First-principles data

LAK ΔSCF on r²SCAN geometries gives an O atom (neighbours Zn at 1.97 Å (which has 4 O), Zn at 1.97 Å (4 O), Zn at 2.05 Å (4 O), In at 2.20 Å (6 O)) in a-InGaZnO4 obtained at a quenching rate of 270 K ps⁻¹ (melt-quench model no. 4, without defects) (remark: not checked against measurements; a learned potential made the glass) an O 1s core-level binding energy shift relative to the O average in the defect-free film of -0.13 eV.